Computed values

formula; system; functional; remark; initial-state In 1s binding-energy shift (relative to its element's mean in the defect-free film) [eV]; initial-state In 1s binding-energy shift (relative to the same atom without the defect) [eV]
amorphous InGaZnO4 (cooled at 270 K/ps); "In atom (bonded to 5 O; 3.47 Å from the defect) at an O vacancy holding one H (charge +1; as H on metal; the missing O was bonded to 2 In and 2 Ga; nearest metals Ga at 1.9 Å, In at 2.2 Å, Ga at 2.6 Å, In at 2.8 Å and In at 3.5 Å)"; r²SCAN; "not checked against measurements; a learned potential made the glass; without the cell's charged background, about 0.2 eV higher per unit of positive charge; with the core hole its sign may differ"; 0.01; -0.10